Crystal & Symmetry & Theory & Remark & Formation energy [eV per atom] & measured \\
\hline
PrNi4C4 & P42/n & PBE & - & 0.14 & - \\
cubic GaAuCs$_{2}$Cl$_{6}$ & Fm$\bar{3}$m & SevenNet-0 (machine-learned potential) & - & -1.31 & - \\
hexagonal V$_{7}$Ta$_{3}$Ge$_{6}$ & P$\bar{6}$2m & PBEsol & - & -0.43 & - \\
rhombohedral NiCdTe$_{2}$ & R$\bar{3}$m & PBE & doubtful: it includes the strain energy of another functional's geometry & -0.14 & - \\
orthorhombic ZnNi$_{2}$Re & Pmmm & PET-OMat-S (machine-learned potential) & - & -0.01 & - \\
monoclinic Hf$_{2}$BiKO$_{6}$ & C2/m & r2SCAN & doubtful: it includes the strain energy of another functional's geometry & -2.70 & - \\
ZrSiO4 & Cmmm & SevenNet-l3i5 (machine-learned potential) & - & -2.78 & ZrSiO4 (zircon, I41/amd): formation enthalpy = -2033.4 kJ/mol (298 K) \\
orthorhombic Mn$_{2}$TiNaF$_{10}$ & Fdd2 & PBE+U & - & -3.20 & - \\
orthorhombic GaB$_{3}$N$_{2}$P$_{2}$ & Pmm2 & PET-OMat-S (machine-learned potential) & doubtful: it includes the strain energy of another functional's geometry & -0.06 & - \\
HfZr2SnO8 & I-42m & PBEsol & - & -3.10 & - \\
monoclinic SnGe$_{3}$O$_{8}$ & C2/m & PBEsol & doubtful: it includes the strain energy of another functional's geometry & -1.70 & - \\
Hf3Zr4In & Pmm2 & MACE-MPA-0 (machine-learned potential) & - & -0.06 & - \\
tetragonal HfZrGeTiO$_{8}$ & I$\bar{4}$ & PBE & - & -2.90 & - \\
Cu2InAlO4 & P2/m & LDA & - & -1.85 & - \\
tetragonal W$_{2}$Ta$_{3}$C$_{5}$ & I4/mmm & PET-OMAD-S (machine-learned potential) & - & -0.32 & - \\
trigonal Al$_{10}$WTa & P312 & rSCAN & - & -0.19 & - \\
rhombohedral rubidium germanium iodide & R3m & MS2 & doubtful: it includes the strain energy of another functional's geometry & -0.94 & - \\
rhombohedral ScLuCl$_{6}$ & R3 & PBE+D3(BJ) & - & -2.32 & - \\
orthorhombic ReMoW$_{2}$S$_{8}$ & Pmm2 & r²SCAN+rVV10 & - & -0.86 & - \\
trigonal Sn$_{2}$CuAu & P$\bar{3}$m1 & PBEsol & - & -0.16 & - \\
SnGe7O8 & Cm & r²SCAN+rVV10 & - & -1.23 & - \\
tetragonal SnCdS$_{2}$ & P4mm & MACE-MPA-0 (machine-learned potential) & doubtful: it includes the strain energy of another functional's geometry & -0.27 & - \\
Co2NiCu & I4/mmm & PBEsol & - & 0.11 & - \\
orthorhombic Ti$_{2}$ScKO$_{6}$ & Pmm2 & revPBE & doubtful: it includes the strain energy of another functional's geometry & -2.77 & - \\